r2SCAN predicts that MgZr6Zn (space group Pm-3) has a nearest neighbours (Zr–Zr) of 2.74 Å, a nearest neighbours (Zr–Zn) of 3.10 Å and a nearest neighbours (Mg–Zr) of 3.12 Å.